DFT results

| compound | system | functional | remark | O 1s BE shift (initial state only) vs. mean O BE of the defect-free film [eV] | O 1s binding energy shift in the initial-state approximation, relative to the same atom without the defect [eV] |
|---|---|---|---|---|---|
| Ga-Zn-O in the amorphous phase (Ga:Zn at. ratio 2:1) | O atom (bonded to 3 Ga; 3.16 Å from the defect) at an O vacancy holding one H (charge +1; as H on metal; the missing O was bonded to 2 Ga and 2 Zn; nearest metals Ga at 1.7 Å, Ga at 2.2 Å, Zn at 2.5 Å, Zn at 2.5 Å and Zn at 2.9 Å) | r2SCAN meta-GGA | not checked against measurements; a learned potential made the glass; without the cell's charged background, about 0.2 eV higher per unit of positive charge; with the core hole its sign may differ | 0.17 | 0.16 |